First-principles data

bare Ru(0001) surface, reaction Ru(EtCp)(dmpd) → C14H19Ru* + H* (by C-H scission; Ru(EtCp)(dmpd) = (2,4-dimethylpentadienyl)(ethylcyclopentadienyl)ruthenium) at a full inhibitor layer of acetylacetone (enol) (bound by Hacac → C5H7O2* + ½ H2; 2.5 per nm²), less one molecule per cell,, simulation cell cross-section 1.57 nm² by r2SCAN+rVV10 → QTAIM charge of the reacting Ru atom at the transition state 0.09 e, QTAIM charge of the reacting C atom at the transition state -0.16 e, QTAIM charge of the reacting H atom at the transition state -0.07 e